Computed values

compound, system, theory, Si2HCl3 center-of-mass kinetic energy along the surface normal at 9.87 fs [eV], Si2HCl3 center-of-mass kinetic energy along the surface normal at 20.24 fs [eV], Si2HCl3 center-of-mass kinetic energy along the surface normal at 30.69 fs [eV], Si2HCl3 center-of-mass kinetic energy along the surface normal at 41.23 fs [eV], Si2HCl3 center-of-mass kinetic energy along the surface normal at 51.91 fs [eV], Si2HCl3 center-of-mass kinetic energy along the surface normal at 64.59 fs [eV]
surface obtained by adding 6.8 HCl units per nm² to clean Si(100) with p(2×2) dimer buckling, "recoil ejection of Si2HCl3 from the surface, Si2HCl3 with 2 Si-Si bonds to the surface given 23.22 eV of translational energy straight out along the normal, its Si starting 3.16 Å under the highest atom, single run in a 1.18 nm² cell at 0 K", r2SCAN molecular dynamics, 22.37, 20.62, 18.83, 17.32, 16.39, 15.81